Calculated properties

- SrLaCuTe3 (space group Cmcm, No. 63), Mg(Cu) center, site fraction 1/6: DFT (r2SCAN) substitution energy E_sub -0.42 eV
- Sr2PtNiO6 (space group R-3, No. 148), La(Sr) center, site fraction 1/6: DFT-PBEsol (remark: doubtful) substitution energy E_sub -3.02 eV
- Mg6Rh2Pd (space group P-3m1, No. 164), Sn(Mg) center (next to 3 Mg, 1 Pd and 3 Rh), site fraction 1/24: optB88-vdW (remark: doubtful: it includes the strain energy of another functional's geometry) substitution energy E_sub -0.02 eV
- MgTaPd6 (space group P4/mmm, No. 123), Cu(Mg) center, site fraction 1/4: r2SCAN+rVV10 substitution energy E_sub 1.76 eV
- Mn5Si3-type Y5Si3, Pb(Si) center, site fraction 1/12: r2SCAN+SOC (remark: doubtful: it includes the strain energy of another functional's geometry) substitution energy E_sub 0.27 eV
- L10 AuCu (space group P4/mmm, No. 123), Ca(Cu) center, site fraction 1/16: vdW-DF3-opt1 (remark: doubtful: it includes the strain energy of another functional's geometry) substitution energy E_sub -0.82 eV
- Al (space group Immm, No. 71), Nb(Al) center, site fraction 1/48: DFT-PBEsol (remark: doubtful) substitution energy E_sub -1.01 eV
- Cu2ZnO4 (space group R3m, No. 160), Ga(Zn) center (6-fold site), site fraction 1/4: hybrid DFT (HSE06) (remark: doubtful: the cell isn't fully relaxed) substitution energy E_sub -2.15 eV
- HgZnSTe (space group P63mc, No. 186), Se(Te) center, site fraction 1/8: TM (remark: doubtful: it includes the strain energy of another functional's geometry) substitution energy E_sub -0.35 eV
- Sc2Rh5CuB2 (space group P4/mbm, No. 127), Li(Cu) center, site fraction 1/4: PET-OMat-S (machine-learned potential) substitution energy E_sub -0.27 eV
- La3Ir2 (space group R-3, No. 148), Gd(La) center (14-fold site), site fraction 1/18: DFT-PBEsol substitution energy E_sub -0.27 eV
- Ta3Si (space group P1, No. 1), Nb(Ta) center (4-fold site), site fraction 1/24: WC (remark: doubtful: it includes the strain energy of another functional's geometry) substitution energy E_sub -0.02 eV